GaSb2BAs4 (space group P3m1), keeping the GaAl2BAs4 lattice
functional: r²SCAN+D3(BJ)
N(E) within ~0.2 eV of EF: 0.421 states/eV per atom

Ga2AlAsSb2 (space group I-4m2)
functional: OFR2
N(E) within ~0.2 eV of EF: 0.362 states/eV per atom

Cu4SSeTe2 (space group P3m1)
functional: SCAN+rVV10
N(E) within ~0.2 eV of EF: 0.709 states/eV per atom

MgCdPt2In2 (space group P-4m2), -1% biaxial strain in the (001) plane
functional: PBEsol
N(E) within ~0.2 eV of EF: 0.407 states/eV per atom
⟨σ∥⟩ (tension positive): -1.120 GPa